Simulation summary

Crystal  Space group  Case  Theory  Density of states within about 0.2 eV of the Fermi energy [states/eV per atom]
Pt3PdGe2Si2  Pm  on the lattice of Pt3NiGe2Si2  DFT-PBE  0.238
monoclinic Co4TaZrSi4  C2/m  -  DFT-PBEsol  0.486